Computed values

When V2WB6 (space group R-3m) is calculated with r2SCAN, the lowest optical phonon at the zone centre (negative if imaginary) is 194.2 cm⁻¹.
When HfIn2 (space group P4/mmm) is calculated with PET-MAD-S 1.6 (machine-learned potential), the lowest optical phonon at the zone centre (negative if imaginary) is 71.42 cm⁻¹.
When merenskyite (PdTe2) (+2% strain along [11-20], no Poisson relaxation) is calculated with SevenNet-l3i5 (machine-learned potential), the lowest optical phonon at the zone centre (negative if imaginary) is 70.06 cm⁻¹.
When CsAuZnSe2 (space group Cmme) (shear strain of +2.25% between the [001] and [100] directions) is calculated with r2SCAN, the lowest optical phonon at the zone centre (negative if imaginary) is 40.84 cm⁻¹, the mean electronic relative permittivity is 5.323 and the long-wavelength refractive index (mean over directions) is 2.307.
We ran r2SCAN on CdSnGeZnO4 (space group Pm) (shear strain of +1.5% between the [010] and [001] directions) and found that its lowest optical phonon at the zone centre (negative if imaginary) is 55.34 cm⁻¹, its mean electronic relative permittivity is 7.591 and its long-wavelength refractive index (mean over directions) is 2.755.
We ran r2SCAN+D3(BJ)-ATM on ScCu2GaO4 (space group P-3m1) and found that its lowest optical phonon at the zone centre (negative if imaginary) is 51.48 cm⁻¹, its mean electronic relative permittivity is 5.540 and its long-wavelength refractive index (mean over directions) is 2.354.
We ran HSE12s on GaSc3N3As (space group P3m1) and found that its lowest optical phonon at the zone centre (negative if imaginary) is 41.70 cm⁻¹.
When SnSi5C6 (space group C222) is calculated with GFN1-xTB (tight binding), the lowest optical phonon at the zone centre (negative if imaginary) is 165.1 cm⁻¹.
We ran SG4 on Ba2AlTaO6 (space group Fm-3m) and found that its lowest optical phonon at the zone centre (negative if imaginary) is 134.0 cm⁻¹, its mean electronic relative permittivity is 4.727, its long-wavelength refractive index (mean over directions) is 2.174 and its birefringence (extraordinary less ordinary index) is 0.000.
We ran MACE-MPA-0+D3(BJ) (machine-learned potential) on NaAg3ZrTe4 (space group P-43m) and found that its lowest optical phonon at the zone centre (negative if imaginary) is 10.59 cm⁻¹.
We ran PBEsol on Ra2SrWO6 (space group C2/m) and found that its lowest optical phonon at the zone centre (negative if imaginary) is 42.12 cm⁻¹, its mean electronic relative permittivity is 4.535 and its long-wavelength refractive index (mean over directions) is 2.130.
We ran r2SCAN on Y3LuB4 (space group Cm) ((001) plane strained biaxially by +1.6%) and found that its lowest optical phonon at the zone centre (negative if imaginary) is 111.0 cm⁻¹.
We ran MACE-MPA-0 (machine-learned potential) on Ba2Cu3S5 (space group Cmmm) and found that its lowest optical phonon at the zone centre (negative if imaginary) is 17.81 cm⁻¹.
We ran HSE12s on YCu2GeSi (space group I4mm) and found that its lowest optical phonon at the zone centre (negative if imaginary) is 103.6 cm⁻¹.
When KICl2 (space group R-3m) (in the unit cell of RbICl2) is calculated with HSE06, the lowest optical phonon at the zone centre (negative if imaginary) is -25.03 cm⁻¹.
We ran r2SCAN on Ta5Rh (space group C2/m) and found that its lowest optical phonon at the zone centre (negative if imaginary) is 113.9 cm⁻¹.
We ran r2SCAN on Si2GeSn (space group Cm) (under uniaxial strain of -1% in the [010] direction) and found that its lowest optical phonon at the zone centre (negative if imaginary) is 29.77 cm⁻¹.
We ran SG4 on Sc2InGaO6 (space group P-3m1) and found that its lowest optical phonon at the zone centre (negative if imaginary) is 67.73 cm⁻¹, its mean electronic relative permittivity is 4.778, its long-wavelength refractive index (mean over directions) is 2.186 and its birefringence (extraordinary less ordinary index) is -0.048.
When Sr4CaTe5 (space group I4/mmm) is calculated with PET-OMat-S (machine-learned potential), the lowest optical phonon at the zone centre (negative if imaginary) is 30.72 cm⁻¹, the mean lattice thermal conductivity at 300 K is 5.109 W/(m K), the lattice thermal conductivity across the c axis at 300 K is 5.703 W/(m K) and the mean lattice thermal conductivity at 300 K with a single isotope of each element is 5.211 W/(m K).
When Cs2SrCdBi2 (space group P-4m2) is calculated with HSE12, the lowest optical phonon at the zone centre (negative if imaginary) is 38.73 cm⁻¹.
When NO2 (space group Im-3) (at 4 GPa) is calculated with r2SCAN+D3(BJ), the lowest optical phonon at the zone centre (negative if imaginary) is 94.89 cm⁻¹.
When LaZr2Ir2 (space group I4/mmm) is calculated with HSE06, the lowest optical phonon at the zone centre (negative if imaginary) is 73.82 cm⁻¹.
We ran PBEsol on CaAgMgSi2 (space group I-4m2) and found that its lowest optical phonon at the zone centre (negative if imaginary) is 118.2 cm⁻¹.
When SnSi3 (space group R3m) is calculated with r2SCAN, the lowest optical phonon at the zone centre (negative if imaginary) is 83.39 cm⁻¹, the mean lattice thermal conductivity at 300 K is 52.09 W/(m K), the lattice thermal conductivity across the c axis at 300 K is 58.62 W/(m K) and the mean lattice thermal conductivity at 300 K with a single isotope of each element is 61.17 W/(m K).